Calculated properties

Within HSE, Sb substituting for S (next to 3 Mo) in MoTaS4 (P-6m2) (1 in 16) is found to have a density of states within about 0.4 eV of the Fermi energy of 0.403 states/eV per atom.
K substituting for Ba in BaLa2S4 (I-42d) (1 in 4) was studied in r²SCAN (remark: doubtful: the moment doesn't fit the electron count, so bands are partly filled on this k-mesh), where its total spin magnetic moment of the cell equals 0.849 Bohr magnetons and its maximum local spin moment equals 0.075 Bohr magnetons.
Within GGA-PBEsol, the (11-20) surface of RbLi2AcBi2 (P-3m1) (4.9 Å film) is found to have a VBM depth below vacuum of 3.24 eV.
The (11-20) surface of Co2Pt2Ni3 (R3m) (5.2 Å film) was studied in r²SCAN, where its density of states within about 0.2 eV of the Fermi energy equals 0.822 states/eV per atom, its spin polarisation in the vicinity of the Fermi level equals -54.35 % and its maximum local spin moment equals 2.193 Bohr magnetons.
Within vdW-DF-cx, a neutral S-site vacancy (site 2 of 7) in W3VS7Se (Pm) (24-atom cell) is found to have a density of states within about 0.4 eV of the Fermi energy of 0.336 states/eV per atom.
a Nb2Co3Sn(10-10) slab (P63/mmc) (8.6 Å film) was studied in r2SCAN+rVV10, where its calculated E_gap equals 0.00 eV.
ordered Ba4As2Se0.5S0.5 (F-43m) was studied in r²SCAN, where its mean atomic volume equals 45.1 Å^3/atom.
Within GGA-PBEsol, Ir3RhP8 (P1) is found to have a me* of 1.07 m_e.
Neutral interstitial Li in LaYBi2 (R-3m) (28-atom cell) was studied in r2SCAN+SOC, where its density of states within about 0.4 eV of the Fermi energy equals 0.205 states/eV per atom.
Within r²SCAN, the (100) surface of Ag2TeI4 (I4/m) (12.0 Å film) is found to have a surface energy per unit area of 0.21 J/m².
Within BEEF-vdW, a MnSbTe(001) slab (P21/c) (8.9 Å film) (remark: doubtful) is found to have a density of states within about 0.2 eV of the Fermi energy of 0.446 states/eV per atom, a spin polarisation in the vicinity of the Fermi level of 8.70 % and a maximum local spin moment of 3.243 Bohr magnetons.
Ge3SiC2 (P1) was studied in r²SCAN, where its a equals 3.439 Å, its lattice parameter b equals 4.986 Å, its cell length c equals 5.965 Å, its volumetric mass density equals 5.063 g cm⁻³, its average nearest-neighbor distance equals 1.864 Å and its ⟨dNN⟩ for Ge equals 2.064 Å.
Within HSE, the (110) surface of Cd2OTe (I-42d) (6.1 Å film) is found to have a calculated E_gap of 1.68 eV.
Within AM05, neutral antisite Al on the Hf sublattice in HfNi4Al3 (P4/mmm) (32-atom cell, from the pure elements) (remark: doubtful: it includes the strain energy of another functional's geometry) is found to have a ΔEf of -0.04 eV.
Within PET-MAD-S 1.6 (machine-learned potential), a MgLaZn2In(100) slab (I-4m2) (6.6 Å film) is found to have a surface energy per unit area of 1.13 J/m².
Within r2SCAN+D3(BJ), substitutional Br on the Se site (site 3 of 3) in TaW3S5Se3 (P1) (1 in 6) is found to have a density of states within about 0.4 eV of the Fermi energy of 0.232 states/eV per atom.